| crystal | case | theory | remark | result |
|---|---|---|---|---|
| reaction Al(EtCp)Cl2* → Al(EtCp)Cl* + Cl* on Al-terminated RuAl(100) | - | harmonic transition-state theory on r2SCAN+rVV10//rev-vdW-DF2 | the same calculation in rev-vdW-DF2 missed its lab check on barriers; the saddle has no imaginary mode on a rigid slab | log10 of the forward rate constant in s⁻¹ at 200 °C 9.6; log10 of the forward rate constant in s⁻¹ at 300 °C 10.3; log10 of the forward rate constant in s⁻¹ at 400 °C 10.8; log10 kb (s⁻¹ per site, unit coverages) at 300 °C 12.2; log10 of the reactive sticking coefficient at 300 °C 0.0 |
| the reaction Ti(NH)F4* + H* → Ti(NH)F3* + HF* on N/Ti-terminated TiN(100) | - | harmonic transition-state theory on rev-vdW-DF2 | this method missed its lab check on barriers; a reactant or product has no intact minimum | log10 of the forward rate constant in s⁻¹ at 200 °C, per site at unit coverages -2.0; log10 of the forward rate constant in s⁻¹ at 300 °C, per site at unit coverages 0.7; log10 of the forward rate constant in s⁻¹ at 400 °C, per site at unit coverages 2.5 |
| CNH2* dissociation into NH2* and C* on the Al-terminated Al3Ta(110) surface | - | harmonic transition-state theory on rev-vdW-DF2 | this method missed its lab check on barriers | log10 of the forward rate constant in s⁻¹ at 200 °C 5.5; log10 of the forward rate constant in s⁻¹ at 300 °C 6.9; log10 of the forward rate constant in s⁻¹ at 400 °C 7.9 |
| the reaction MoO(NH2)Cl* + H* → MoO(NH2)* + HCl* on Mo/N-terminated β-Mo2N(001) | - | harmonic transition-state theory on optB88-vdW//rev-vdW-DF2 | the same calculation in rev-vdW-DF2 missed its lab check on barriers; only an estimate, as no saddle converged | log10 of the forward rate constant in s⁻¹ at 200 °C, per site at unit coverages -22.8; log10 of the forward rate constant in s⁻¹ at 300 °C, per site at unit coverages -16.4; log10 of the forward rate constant in s⁻¹ at 400 °C, per site at unit coverages -12.0; log10 kb (s⁻¹ per site, unit coverages) at 300 °C -2.4 |
| reaction COH* → OH* + C* on Si-terminated C54-TiSi2(111) | - | harmonic transition-state theory on optB88-vdW//rev-vdW-DF2 | the same calculation in rev-vdW-DF2 missed its lab check on barriers | log10 of the forward rate constant in s⁻¹ at 200 °C 10.5; log10 of the forward rate constant in s⁻¹ at 300 °C 10.8; log10 of the forward rate constant in s⁻¹ at 400 °C 11.1 |
| reaction IrCp(CO)2* + O* → Ir(cyclo[CCHCHCHCH])(CO)2* + OH* on Ir(211) | - | harmonic transition-state theory on optB88-vdW//rev-vdW-DF2 | the same calculation in rev-vdW-DF2 missed its lab check on barriers; a pose with a barely broken bond is lower | log10 of the forward rate constant in s⁻¹ at 200 °C, per site at unit coverages -9.2; log10 of the forward rate constant in s⁻¹ at 300 °C, per site at unit coverages -5.3; log10 of the forward rate constant in s⁻¹ at 400 °C, per site at unit coverages -2.6 |
| CH3C(CH3)CH3(ads) → CH3C(CH2)CH3(ads) + H(ads) on the Ru(10-15) surface | - | harmonic transition-state theory on rev-vdW-DF2 | this method missed its lab check on barriers | log10 of the forward rate constant in s⁻¹ at 200 °C 13.0; log10 of the forward rate constant in s⁻¹ at 300 °C 13.0; log10 of the forward rate constant in s⁻¹ at 400 °C 13.0; log10 kb (s⁻¹ per site, unit coverages) at 300 °C 5.9 |
| *C2H5 → *CH3 + *CH2 on the Si-terminated (112) facet of tetragonal-phase MoSi2 | - | harmonic transition-state theory on RPBE//rev-vdW-DF2 | - | log10 of the forward rate constant in s⁻¹ at 200 °C -15.4; log10 of the forward rate constant in s⁻¹ at 300 °C -10.5; log10 of the forward rate constant in s⁻¹ at 400 °C -7.0; log10 kb (s⁻¹ per site, unit coverages) at 300 °C -10.1 |
| SiBr3CH3(ads) → SiBr2CH3(ads) + Br(ads) on TiSi(210) (Si termination, b < c < a setting) | - | harmonic transition-state theory on optB88-vdW//rev-vdW-DF2 | the same calculation in rev-vdW-DF2 missed its lab check on barriers | log10 of the forward rate constant in s⁻¹ at 200 °C 10.4; log10 of the forward rate constant in s⁻¹ at 300 °C 10.8; log10 of the forward rate constant in s⁻¹ at 400 °C 11.0; log10 kb (s⁻¹ per site, unit coverages) at 300 °C -3.9; log10 of the reactive sticking coefficient at 300 °C 0.0 |
| the reaction CH3C(N)(O)N* → CH3C(N)N* + O* on Cu(111) | - | harmonic transition-state theory on optB88-vdW//rev-vdW-DF2 | the same calculation in rev-vdW-DF2 missed its lab check on barriers | log10 of the forward rate constant in s⁻¹ at 200 °C 11.7; log10 of the forward rate constant in s⁻¹ at 300 °C 11.9; log10 of the forward rate constant in s⁻¹ at 400 °C 12.1; log10 kb (s⁻¹ per site, unit coverages) at 300 °C 0.4 |
| the reaction CH2NCH* → CH2NC* + H* on Ni/Si-terminated NiSi(111) | - | harmonic transition-state theory on r2SCAN+rVV10//rev-vdW-DF2 | the same calculation in rev-vdW-DF2 missed its lab check on barriers | log10 of the forward rate constant in s⁻¹ at 200 °C 3.5; log10 of the forward rate constant in s⁻¹ at 300 °C 5.2; log10 of the forward rate constant in s⁻¹ at 400 °C 6.5; log10 kb (s⁻¹ per site, unit coverages) at 300 °C 4.6 |
| the reaction SiBrI* → SiI* + Br* on Si-terminated tetragonal WSi2(112) | - | harmonic transition-state theory on rev-vdW-DF2 | this method missed its lab check on barriers | log10 of the forward rate constant in s⁻¹ at 200 °C 9.7; log10 of the forward rate constant in s⁻¹ at 300 °C 10.2; log10 of the forward rate constant in s⁻¹ at 400 °C 10.5; log10 kb (s⁻¹ per site, unit coverages) at 300 °C 7.3 |
| elementary step cyclo[CH(SiCl2)CHCHCHCH]* ⟶ cyclo[CH(SiCl)CHCHCHCH]* + Cl* on the Ru/Si-terminated (110) facet of RuSi in the CsCl structure | - | harmonic transition-state theory on rev-vdW-DF2 | this method missed its lab check on barriers | log10 of the forward rate constant in s⁻¹ at 200 °C 6.1; log10 of the forward rate constant in s⁻¹ at 300 °C 7.3; log10 of the forward rate constant in s⁻¹ at 400 °C 8.1; log10 kb (s⁻¹ per site, unit coverages) at 300 °C 9.3 |
| Al(CH3)2ClF* + TiF3* → Ti(CH3)F3* + Al(CH3)ClF* on Al3Ti(110) (Al termination) | - | harmonic transition-state theory on optB88-vdW//rev-vdW-DF2 | the same calculation in rev-vdW-DF2 missed its lab check on barriers; a lower minimum lies just before the saddle | log10 of the forward rate constant in s⁻¹ at 200 °C, per site at unit coverages 0.0; log10 of the forward rate constant in s⁻¹ at 300 °C, per site at unit coverages 2.2; log10 of the forward rate constant in s⁻¹ at 400 °C, per site at unit coverages 3.7 |
| the reaction (CH3)3CNH* → (CH3)3CN* + H* on Mo(110) | - | harmonic transition-state theory on r2SCAN+rVV10//rev-vdW-DF2 | the same calculation in rev-vdW-DF2 missed its lab check on barriers | log10 of the forward rate constant in s⁻¹ at 200 °C 11.5; log10 of the forward rate constant in s⁻¹ at 300 °C 11.9; log10 of the forward rate constant in s⁻¹ at 400 °C 12.1; log10 kb (s⁻¹ per site, unit coverages) at 300 °C -0.2 |
| elementary step SiF2I* + * → SiF2* + I* on CoSi2(111) with Si termination | - | harmonic transition-state theory on RPBE//rev-vdW-DF2 | - | log10 of the forward rate constant in s⁻¹ at 200 °C 11.3; log10 of the forward rate constant in s⁻¹ at 300 °C 11.5; log10 of the forward rate constant in s⁻¹ at 400 °C 11.6; log10 kb (s⁻¹ per site, unit coverages) at 300 °C 9.2 |
| conversion of PtCl2(CO)2* + SiH3* into PtCl(CO)2* + SiH3Cl* on the Si-terminated PtSi(011) slab (bulk cell with b < a < c) | - | harmonic transition-state theory on r2SCAN+rVV10//rev-vdW-DF2 | the same calculation in rev-vdW-DF2 missed its lab check on barriers; a pose with a barely broken bond is lower; the barrier may be far too high, as the path may not begin at the reactant's lowest pose; further bonds break past the saddle | log10 of the forward rate constant in s⁻¹ at 200 °C, per site at unit coverages 7.0; log10 of the forward rate constant in s⁻¹ at 300 °C, per site at unit coverages 7.9; log10 of the forward rate constant in s⁻¹ at 400 °C, per site at unit coverages 8.4 |
| elementary step SiBr2Cl* + * → SiBr2* + Cl* on Mo5Si3(110) with Si termination | - | harmonic transition-state theory on rev-vdW-DF2 | this method missed its lab check on barriers; further bonds break past the saddle | log10 of the forward rate constant in s⁻¹ at 200 °C 10.6; log10 of the forward rate constant in s⁻¹ at 300 °C 10.9; log10 of the forward rate constant in s⁻¹ at 400 °C 11.2; log10 kb (s⁻¹ per site, unit coverages) at 300 °C 3.2 |
| Al(C2H5)2* fragmentation step giving Al(C2H5)* + C2H5* on a NiAl(110) slab with an Al/Ni mixed termination | - | harmonic transition-state theory on optB88-vdW//rev-vdW-DF2 | the same calculation in rev-vdW-DF2 missed its lab check on barriers; the saddle has no imaginary mode on a rigid slab | log10 of the forward rate constant in s⁻¹ at 200 °C 6.6; log10 of the forward rate constant in s⁻¹ at 300 °C 7.4; log10 of the forward rate constant in s⁻¹ at 400 °C 8.0; log10 kb (s⁻¹ per site, unit coverages) at 300 °C 10.4 |
| the reaction Rh(acac)(cod)* → Rh(CH3C(O)CHC(CH2)O)(cod)* + H* on Rh(111) precovered with 5.7 NH per nm² | 1.57 nm² cell, acac: acetylacetonate, cod: 1,5-cyclooctadiene | harmonic transition-state theory on rev-vdW-DF2 | this method missed its lab check on clean surfaces' barriers; may be too fast, as any rise to the separated fragments isn't counted | log10 of the forward rate constant in s⁻¹ at 200 °C -1.3; log10 of the forward rate constant in s⁻¹ at 300 °C 0.8; log10 of the forward rate constant in s⁻¹ at 400 °C 2.3 |
| surface reaction B2_ads → 2 B_ads at the Al/Rh-terminated (110) surface of RhAl | - | harmonic transition-state theory on optB88-vdW//rev-vdW-DF2 | the same calculation in rev-vdW-DF2 missed its lab check on barriers; the barrier may be too low, as DFT didn't follow the whole path | log10 of the forward rate constant in s⁻¹ at 200 °C 4.2; log10 of the forward rate constant in s⁻¹ at 300 °C 5.8; log10 of the forward rate constant in s⁻¹ at 400 °C 6.9; log10 kb (s⁻¹ per site, unit coverages) at 300 °C 1.7 |
| the reaction SiN(CH3)2* + H* → HN(CH3)2* + Si* on Si-terminated IrSi(011) (axes b < a < c) | - | harmonic transition-state theory on optB88-vdW//rev-vdW-DF2 | the same calculation in rev-vdW-DF2 missed its lab check on barriers | log10 of the forward rate constant in s⁻¹ at 200 °C, per site at unit coverages 2.2; log10 of the forward rate constant in s⁻¹ at 300 °C, per site at unit coverages 4.1; log10 of the forward rate constant in s⁻¹ at 400 °C, per site at unit coverages 5.5; log10 kb (s⁻¹ per site, unit coverages) at 300 °C 4.1 |
| reaction SiH2I2* → SiH2I* + I* on Si-terminated ZrSi2(021) (axes c < a < b) | - | harmonic transition-state theory on RPBE//rev-vdW-DF2 | the reactant is unbound in this method, so this means little | log10 of the forward rate constant in s⁻¹ at 200 °C 13.0; log10 of the forward rate constant in s⁻¹ at 300 °C 13.1; log10 of the forward rate constant in s⁻¹ at 400 °C 13.1 |
| elementary step Al(C2H5)3Br* → Al(C2H5)3* + Br* on the Al-terminated (110) surface of γ-TiAl | - | harmonic transition-state theory on optB88-vdW//rev-vdW-DF2 | the same calculation in rev-vdW-DF2 missed its lab check on barriers | log10 of the forward rate constant in s⁻¹ at 200 °C 8.5; log10 of the forward rate constant in s⁻¹ at 300 °C 9.3; log10 of the forward rate constant in s⁻¹ at 400 °C 9.9; log10 kb (s⁻¹ per site, unit coverages) at 300 °C 10.4 |
| elementary step SiClI* + * → SiCl* + I* on TaSi2(10-12) with Si termination | - | harmonic transition-state theory on RPBE//rev-vdW-DF2 | - | log10 of the forward rate constant in s⁻¹ at 200 °C 11.9; log10 of the forward rate constant in s⁻¹ at 300 °C 12.1; log10 of the forward rate constant in s⁻¹ at 400 °C 12.1 |
| CCCHCCF2* → CCCHCCF* + F* on the Al-terminated θ-CuAl2(001) surface | - | harmonic transition-state theory on rev-vdW-DF2 | this method missed its lab check on barriers | log10 of the forward rate constant in s⁻¹ at 200 °C 10.0; log10 of the forward rate constant in s⁻¹ at 300 °C 10.5; log10 of the forward rate constant in s⁻¹ at 400 °C 10.8; log10 kb (s⁻¹ per site, unit coverages) at 300 °C -7.5 |
| elementary step SiF2I2* + * → SiFI2* + F* on NiSi2(111) with Si termination | - | harmonic transition-state theory on optB88-vdW//rev-vdW-DF2 | the same calculation in rev-vdW-DF2 missed its lab check on barriers; only an estimate, as no saddle converged | log10 of the forward rate constant in s⁻¹ at 200 °C 8.3; log10 of the forward rate constant in s⁻¹ at 300 °C 9.1; log10 of the forward rate constant in s⁻¹ at 400 °C 9.6; log10 kb (s⁻¹ per site, unit coverages) at 300 °C 1.2; log10 of the reactive sticking coefficient at 300 °C -3.1 |
| Ir(CH2CHCH2)2* fragmentation step giving Ir(CH2CHCH2)* + CH2CHCH2* on an IrAl(110) slab with an Al/Ir mixed termination | - | harmonic transition-state theory on optB88-vdW//rev-vdW-DF2 | the same calculation in rev-vdW-DF2 missed its lab check on barriers; a bond is so stretched that an adsorbate may be little more than its pieces; no saddle, and the path may rise further | log10 of the forward rate constant in s⁻¹ at 200 °C 8.9; log10 of the forward rate constant in s⁻¹ at 300 °C 9.6; log10 of the forward rate constant in s⁻¹ at 400 °C 10.0 |
| surface reaction PH_ad → H_ad + P_ad on the Ni termination of δ-Ni2Si(100) (unit cell with b < a < c) | - | harmonic transition-state theory on rev-vdW-DF2 | this method missed its lab check on barriers | log10 of the forward rate constant in s⁻¹ at 200 °C 12.7; log10 of the forward rate constant in s⁻¹ at 300 °C 12.8; log10 of the forward rate constant in s⁻¹ at 400 °C 12.9 |
| SiH3OC(CH3)(CHC(CH3)(O))(a) → SiH2OC(CH3)(CHC(CH3)(O))(a) + H(a) on platinum(111) | - | harmonic transition-state theory on optB88-vdW//rev-vdW-DF2 | the same calculation in rev-vdW-DF2 missed its lab check on barriers; a lower, chelated state may have been missed; it probably has a faster way to split; the saddle is mainly another motion than the bond's breaking | log10 of the forward rate constant in s⁻¹ at 200 °C 12.1; log10 of the forward rate constant in s⁻¹ at 300 °C 12.1; log10 of the forward rate constant in s⁻¹ at 400 °C 12.2 |
| the reaction Ta(NH2)(HF)* → Ta(NH2)* + HF* on N-terminated ε-TaN(10-11) | - | harmonic transition-state theory on rev-vdW-DF2 | this method missed its lab check on barriers; freeing the products takes more than this barrier; a reactant or product has no intact minimum | log10 of the forward rate constant in s⁻¹ at 200 °C 10.5; log10 of the forward rate constant in s⁻¹ at 300 °C 10.9; log10 of the forward rate constant in s⁻¹ at 400 °C 11.2 |
| bond-breaking step that turns adsorbed CH3NH2 into adsorbed CH2NH2 plus hydrogen adatom on Hf/N-terminated HfN(100) | - | harmonic transition-state theory on r2SCAN+rVV10//rev-vdW-DF2 | the same calculation in rev-vdW-DF2 missed its lab check on barriers; the program warned about an electronic state | log10 of the forward rate constant in s⁻¹ at 200 °C -1.0; log10 of the forward rate constant in s⁻¹ at 300 °C 1.3; log10 of the forward rate constant in s⁻¹ at 400 °C 2.9; log10 kb (s⁻¹ per site, unit coverages) at 300 °C -2.8; log10 of the reactive sticking coefficient at 300 °C -4.0 |